O vacancy with 2 added H atoms near the amorphous HfO2/amorphous SiO2 interface, 5.5 Å into the a-HfO2 from interface 1 by DFT (r2SCAN) (remark: one site in one model; a lower structure may be missing; the passivant doesn't stay bonded at the defect; not checked against measurements) → binding energy (positive if bound) relative to 2 separate atoms of interstitial H 3.8 Å into the amorphous HfO2 (Fermi level at the VBM of amorphous HfO2) -0.17 eV